RuSi4P4 (space group P1) by r2SCAN + spin-orbit coupling → undoped Seebeck coefficient with scattering by density of states (900 K) -646 μV/K
Ba2Ge (space group Pnma) by r2SCAN + spin-orbit coupling (remark: The undoped crystal's own electrons and holes change the coefficient by 10 μV/K or more up to 10¹⁸ per cm³ at 300 K, up to 10¹⁹ at 600 K and up to 10²⁰ at 900 K, and the second set's often at heavier doping and lower temperature too. Those values, of which some even have their sign reversed, hang on the gap, and on giving electrons and holes the same relaxation time. r2SCAN usually makes a gap too narrow. HSE06 gives these bands a gap of 0.33 eV) → undoped Seebeck coefficient with scattering by density of states (300 K) -217 μV/K, undoped Seebeck coefficient with scattering by density of states (600 K) -118 μV/K, undoped Seebeck coefficient with scattering by density of states (900 K) -100 μV/K
Ag2SnTe3 (space group Cmc2_1) by r2SCAN + spin-orbit coupling (remark: The undoped crystal's own electrons and holes change the coefficient by 10 μV/K or more up to 10¹⁸ per cm³ at 300 K, up to 10¹⁹ at 600 K and up to 10²⁰ at 900 K, and the second set's often at heavier doping and lower temperature too. Those values, of which some even have their sign reversed, hang on the gap, and on giving electrons and holes the same relaxation time. r2SCAN usually makes a gap too narrow. HSE06 gives these bands a gap of 0.38 eV) → undoped Seebeck coefficient with scattering by density of states (300 K) -161 μV/K, undoped Seebeck coefficient with scattering by density of states (600 K) -97 μV/K, undoped Seebeck coefficient with scattering by density of states (900 K) -81 μV/K
TaAs2 (space group C2/m) by r2SCAN + spin-orbit coupling (remark: The undoped crystal's own electrons and holes change the coefficient by 10 μV/K or more up to 10²⁰ per cm³ at 300 K, up to 10²⁰ at 600 K and up to 10²¹ at 900 K, and the second set's often at heavier doping and lower temperature too. Those values, of which some even have their sign reversed, hang on the overlap, and on giving electrons and holes the same relaxation time. r2SCAN can close a real gap. HSE06 gives these bands no gap) → undoped Seebeck coefficient with scattering by density of states (300 K) -58 μV/K, undoped Seebeck coefficient with scattering by density of states (600 K) -51 μV/K, undoped Seebeck coefficient with scattering by density of states (900 K) -43 μV/K
Ca3Te2Se (space group Immm) by r2SCAN + spin-orbit coupling → undoped Seebeck coefficient with scattering by density of states (900 K) 183 μV/K
In3GaO6 (space group Cmc2_1) by r2SCAN + spin-orbit coupling (remark: The undoped crystal's own electrons and holes change the coefficient by 10 μV/K or more up to 10¹⁸ per cm³ at 900 K, and the second set's often at heavier doping and lower temperature too. Those values hang on the gap, and on giving electrons and holes the same relaxation time. r2SCAN usually makes a gap too narrow. HSE06 gives these bands a gap of 2.24 eV) → undoped Seebeck coefficient with scattering by density of states (900 K) -698 μV/K
antifluorite Mg2Ge by r2SCAN + spin-orbit coupling (remark: The undoped crystal's own electrons and holes change the coefficient by 10 μV/K or more up to 10¹⁹ per cm³ at 600 K and up to 10²⁰ at 900 K, and the second set's often at heavier doping and lower temperature too. Those values, of which some even have their sign reversed, hang on the gap, and on giving electrons and holes the same relaxation time. r2SCAN usually makes a gap too narrow. HSE06 gives these bands a gap of 0.44 eV) → undoped Seebeck coefficient with scattering by density of states (300 K) -384 μV/K, undoped Seebeck coefficient with scattering by density of states (600 K) -246 μV/K, undoped Seebeck coefficient with scattering by density of states (900 K) -180 μV/K
HfS2 (space group R-3m) by HSE06 + spin-orbit coupling → undoped Seebeck coefficient with scattering by density of states (900 K) -508 μV/K
PtSi3P2 (space group P1) by HSE06 + spin-orbit coupling → undoped Seebeck coefficient with scattering by density of states (600 K) -580 μV/K, undoped Seebeck coefficient with scattering by density of states (900 K) -444 μV/K
LaZnSbO (space group P4/nmm) by r2SCAN + spin-orbit coupling (remark: The undoped crystal's own electrons and holes change the coefficient by 10 μV/K or more up to 10¹⁹ per cm³ at 300 K, up to 10²⁰ at 600 K and up to 10²⁰ at 900 K, and the second set's often at heavier doping and lower temperature too. Those values, of which some even have their sign reversed, hang on the gap, and on giving electrons and holes the same relaxation time. r2SCAN can close a real gap. HSE06 gives these bands a gap of 0.36 eV) → undoped Seebeck coefficient with scattering by density of states (300 K) -84 μV/K, undoped Seebeck coefficient with scattering by density of states (600 K) -103 μV/K, undoped Seebeck coefficient with scattering by density of states (900 K) -108 μV/K
FeSi-type PdAl by r2SCAN + spin-orbit coupling (remark: The undoped crystal's own electrons and holes change the coefficient by 10 μV/K or more up to 10²¹ per cm³ at 300 K, up to 10²¹ at 600 K and up to 10²¹ at 900 K, and the second set's often at heavier doping and lower temperature too. Those values hang on the overlap, and on giving electrons and holes the same relaxation time. HSE06 gives these bands no gap) → undoped Seebeck coefficient with scattering by density of states (300 K) -9 μV/K, undoped Seebeck coefficient with scattering by density of states (600 K) -17 μV/K, undoped Seebeck coefficient with scattering by density of states (900 K) -27 μV/K
beta1-NiZn by r2SCAN + spin-orbit coupling (remark: The undoped crystal's own electrons and holes change the coefficient by 10 μV/K or more up to 10²¹ per cm³ at 300 K, up to 10²¹ at 600 K and up to 10²¹ at 900 K, and the second set's often at heavier doping and lower temperature too. Those values, of which some even have their sign reversed, hang on the overlap, and on giving electrons and holes the same relaxation time) → undoped Seebeck coefficient with scattering by density of states (300 K) -4 μV/K, undoped Seebeck coefficient with scattering by density of states (600 K) -9 μV/K, undoped Seebeck coefficient with scattering by density of states (900 K) -13 μV/K
Cu2MgSnSe4 (space group P-42m) by r2SCAN + spin-orbit coupling (remark: The undoped crystal's own electrons and holes change the coefficient by 10 μV/K or more up to 10²⁰ per cm³ at 300 K, up to 10²¹ at 600 K and up to 10²¹ at 900 K, and the second set's often at heavier doping and lower temperature too. Those values, of which some even have their sign reversed, hang on the overlap, and on giving electrons and holes the same relaxation time. r2SCAN can close a real gap. HSE06 gives these bands a gap of 0.40 eV) → undoped Seebeck coefficient with scattering by density of states (300 K) -97 μV/K, undoped Seebeck coefficient with scattering by density of states (600 K) -73 μV/K, undoped Seebeck coefficient with scattering by density of states (900 K) -62 μV/K
Ag2ZnSiTe4 (space group I-4) by HSE06 + spin-orbit coupling → undoped Seebeck coefficient with scattering by density of states (900 K) -522 μV/K
In3AsSe3 (space group Pmn2_1) by r2SCAN + spin-orbit coupling (remark: The undoped crystal's own electrons and holes change the coefficient by 10 μV/K or more up to 10¹⁸ per cm³ at 600 K and up to 10¹⁹ at 900 K, and the second set's often at heavier doping and lower temperature too. Those values, of which some even have their sign reversed, hang on the gap, and on giving electrons and holes the same relaxation time. r2SCAN usually makes a gap too narrow. HSE06 gives these bands a gap of 1.01 eV) → undoped Seebeck coefficient with scattering by density of states (300 K) -889 μV/K, undoped Seebeck coefficient with scattering by density of states (600 K) -433 μV/K, undoped Seebeck coefficient with scattering by density of states (900 K) -284 μV/K
Pt3In2 (space group P63/mmc) by r2SCAN + spin-orbit coupling (remark: The undoped crystal's own electrons and holes change the coefficient by 10 μV/K or more up to 10²¹ per cm³ at 300 K, up to 10²¹ at 600 K and up to 10²¹ at 900 K, and the second set's often at heavier doping and lower temperature too. Those values, of which some even have their sign reversed, hang on the overlap, and on giving electrons and holes the same relaxation time) → undoped Seebeck coefficient with scattering by density of states (300 K) -3 μV/K, undoped Seebeck coefficient with scattering by density of states (600 K) -10 μV/K, undoped Seebeck coefficient with scattering by density of states (900 K) -20 μV/K